Crystal & Case & Theory & Remark & Shortest bond length Hf-O [Å] & Longest bond length Hf-O [Å] & Shortest bond length Hf-F [Å] & Longest bond length Hf-F [Å] & Bond length Hf-F (to the adsorbate) [Å] \\
\hline
fluorine-terminated m-HfO2(001) with a bridging F density of 7.6 nm⁻² & surface Hf atom (bonded to 5 O and 2 F, and to F of the adsorbate; 1.5 Å below the adsorbate-free surface's top heavy atom) beside intact adsorbed MoF6, at a coverage of 0.95/nm² & r2SCAN+rVV10 & one of several forms of this termination; the surface is metastable, as it has a lower form; partly dissociated, with a bond stretched by over 18%; at best metastable, as a reacted form is lower & 2.02 & 2.26 & 2.06 & 2.13 & 2.43 \\